Calculations on AuIn2 (Fm-3m) with PBEsol yield a D(E) averaged from about 0.2 eV below to about 0.2 eV above E_F of 0.347 states/eV per atom and a mean Fermi speed of 11.42 10⁵ m/s.
Calculations on ReCaBa2S6 (I4/m) (-3% uniaxial deformation along [001], cell otherwise fixed) with rev-vdW-DF2 yield a D(E) averaged from about 0.2 eV below to about 0.2 eV above E_F of 0.472 states/eV per atom.
With LDA+SOC, we obtain for a 2D form of MoReSe4 a D(E) averaged from about 0.2 eV below to about 0.2 eV above E_F of 0.531 states/eV per atom.
Calculations on CrNbO4 (Cmmm) with PBE yield a D(E) averaged from about 0.2 eV below to about 0.2 eV above E_F of 0.148 states/eV per atom, a spin polarization near the Fermi level of 91.65 % and a largest local magnetic moment (spin contribution) of 2.941 μ_B.
Calculations on AuAlTe2 (R-3m) with PBE yield a D(E) averaged from about 0.2 eV below to about 0.2 eV above E_F of 0.450 states/eV per atom and a mean Fermi speed of 7.066 10⁵ m/s.
With PBEsol, we obtain for TaHfC2 (R-3m) a D(E) averaged from about 0.2 eV below to about 0.2 eV above E_F of 0.278 states/eV per atom and a mean Fermi speed of 7.418 10⁵ m/s.
Calculations on Al2NiTa (I-4m2) (+2% [110] uniaxial strain) with LDA yield a D(E) averaged from about 0.2 eV below to about 0.2 eV above E_F of 0.750 states/eV per atom, a mean Fermi speed of 3.145 10⁵ m/s and an E(ε) − E(0) of 4.118 meV/atom.
Calculations on Sc6FeTe2 (P-62m) with PBEsol yield a D(E) averaged from about 0.2 eV below to about 0.2 eV above E_F of 1.077 states/eV per atom.
With r2SCAN, we obtain for WTa4C5 (R-3m) a D(E) averaged from about 0.2 eV below to about 0.2 eV above E_F of 0.331 states/eV per atom.
Calculations on Cu4RbS3 (P4/mmm) (under +5.4% shear between [110] and [001]) with TPSS yield a D(E) averaged from about 0.2 eV below to about 0.2 eV above E_F of 0.520 states/eV per atom.
Calculations on ordered NbSSe0.5Te0.5 (P3m1) with vdW-DF yield a D(E) averaged from about 0.2 eV below to about 0.2 eV above E_F of 1.096 states/eV per atom.
With PBE, we obtain for a 2D form of VTiS4 (keeping the HfVS4 lattice) a D(E) averaged from about 0.2 eV below to about 0.2 eV above E_F of 0.495 states/eV per atom, a spin polarization near the Fermi level of 87.56 % and a largest local magnetic moment (spin contribution) of 0.936 μ_B.
With PBEsol, we obtain for Cu2Na (P6/mmm) a D(E) averaged from about 0.2 eV below to about 0.2 eV above E_F of 0.284 states/eV per atom.
Calculations on CuCo3WTa (R3m) (+1% (0001) biaxial strain) with r2SCAN yield a D(E) averaged from about 0.2 eV below to about 0.2 eV above E_F of 1.239 states/eV per atom.
Calculations on AgAl (P3m1) with TPSS yield a D(E) averaged from about 0.2 eV below to about 0.2 eV above E_F of 0.283 states/eV per atom.
Calculations on MoZrN2 (R-3m) (+1.5% (0001) biaxial strain) with r2SCAN yield a D(E) averaged from about 0.2 eV below to about 0.2 eV above E_F of 0.551 states/eV per atom.
Calculations on NiSbTe4 (P2/m) (-0.8% (010) biaxial strain) with SCAN yield a D(E) averaged from about 0.2 eV below to about 0.2 eV above E_F of 0.572 states/eV per atom.
Calculations on GaInLa (P-6m2) (+1.5% (10-10) biaxial strain) with PBE yield a D(E) averaged from about 0.2 eV below to about 0.2 eV above E_F of 0.554 states/eV per atom and a mean Fermi speed of 4.935 10⁵ m/s.
With r²SCAN+D3(BJ), we obtain for ZnGeN2 (P-6m2) a D(E) averaged from about 0.2 eV below to about 0.2 eV above E_F of 0.326 states/eV per atom.
Calculations on Sn2Ga2Ni3 (Cm) with PW91 yield a D(E) averaged from about 0.2 eV below to about 0.2 eV above E_F of 0.479 states/eV per atom.
Calculations on hexagonal NiSe (P63/mmc) with r2SCAN yield a D(E) averaged from about 0.2 eV below to about 0.2 eV above E_F of 0.613 states/eV per atom and a mean Fermi speed of 4.333 10⁵ m/s.
With PBE, we obtain for Co3Mo3Ta2 (Amm2) (under 3 GPa pressure) a D(E) averaged from about 0.2 eV below to about 0.2 eV above E_F of 1.245 states/eV per atom.
With PBEsol, we obtain for RbC8 (P6/mmm) (+1% (0001) biaxial strain) a D(E) averaged from about 0.2 eV below to about 0.2 eV above E_F of 0.235 states/eV per atom and a mean in-plane stress σ_∥ (positive = tensile) of 6.325 GPa.
With r2SCAN, we obtain for PtCrSe4 (P2/m) a D(E) averaged from about 0.2 eV below to about 0.2 eV above E_F of 0.387 states/eV per atom, a spin polarization near the Fermi level of 18.52 % and a largest local magnetic moment (spin contribution) of 2.988 μ_B.
With vdW-DF, we obtain for In2O (Pn-3m) a D(E) averaged from about 0.2 eV below to about 0.2 eV above E_F of 0.743 states/eV per atom.
With revTPSS, we obtain for NiAs-type MoN (P63/mmc) (+3% [11-20] uniaxial strain) a D(E) averaged from about 0.2 eV below to about 0.2 eV above E_F of 0.469 states/eV per atom and a mean Fermi speed of 6.857 10⁵ m/s.
With LDA, we obtain for Hf2ZrMoC4 (C2/m) a D(E) averaged from about 0.2 eV below to about 0.2 eV above E_F of 0.358 states/eV per atom.
With LDA, we obtain for NiPdGeSi (Pmc21) (+2% (001) biaxial strain) a D(E) averaged from about 0.2 eV below to about 0.2 eV above E_F of 0.315 states/eV per atom.
With LAK, we obtain for PbCuLiN2 (P-4m2) (under 4 GPa pressure) (remark: doubtful) a D(E) averaged from about 0.2 eV below to about 0.2 eV above E_F of 0.097 states/eV per atom.
Calculations on Ge2SbGaTe5 (P3m1) (+0.75% (0001) biaxial strain) with LDA yield a D(E) averaged from about 0.2 eV below to about 0.2 eV above E_F of 0.269 states/eV per atom.
Calculations on T′-La2PdO4 (I4/mmm) (at 4 GPa) with r²SCAN+rVV10 (remark: doubtful) yield a D(E) averaged from about 0.2 eV below to about 0.2 eV above E_F of 0.258 states/eV per atom.
With PBE+D3(BJ), we obtain for Pt3S2Se4 (Cm) (remark: doubtful) a D(E) averaged from about 0.2 eV below to about 0.2 eV above E_F of 0.175 states/eV per atom.